First-principles data

| Formula | Method | Remark | Result |
|---|---|---|---|
| Cu self-diffusion along the Σ5 (310)[001] symmetric tilt boundary in fcc Cu | PBEsol | the same calculation in r2SCAN missed its lab check | activation energy for diffusion along [001] (including any defect formation energy) 0.61 eV; activation energy for diffusion along [1-30] (including any defect formation energy) 1.04 eV; activation energy in the easiest direction minus the bulk value -1.46 eV |
| O diffusion along the Σ5(210)[001] symmetric tilt GB in bcc Mo | r²SCAN | this method missed its lab check | activation energy for diffusion along [001] (including any defect formation energy) 0.82 eV; activation energy for diffusion along [1-20] (including any defect formation energy) 1.74 eV |
| Cu diffusion along the (10-13)[1-210] symmetric tilt grain boundary in hcp Ru | r²SCAN | this method missed its lab check | activation energy for diffusion along [1-210] (including any defect formation energy) 3.10 eV; activation energy for diffusion along [30-3-2] (including any defect formation energy) 4.89 eV; activation energy in the easiest direction minus the bulk value -1.64 eV; Qgb,min − Q_bulk + E_seg -2.24 eV |
| S migration along the Σ5 (210)[001] symmetric tilt grain boundary in fcc Ag | RPBE | the same calculation in r2SCAN missed its lab check | activation energy for diffusion along [1-20] (including any defect formation energy) 0.42 eV |